{"formula": "Ca₃RhIn₃Ge₂", "sg": "P6̄2m", "xc": "MACE-MPA-0 (machine-learned potential)", "c44 [GPa]": 42.63, "VRH Poisson's ratio": 0.257, "v_L (polycrystal) [km s⁻¹]": 4.253, "S-wave velocity of the polycrystalline material [km s⁻¹]": 2.431, "Θ_D (elastic) [K]": 281.9}
{"formula": "Ba₄Sr₄SiGe₃", "sg": "P4̄3m", "xc": "DFT (LDA)", "remark": "doubtful: it includes the strain energy of another functional's geometry", "energy of mixing ΔE_mix (reference states: BaSrSi and BaSrGe, both in space group F4̄3m) [meV per atom]": 0.100}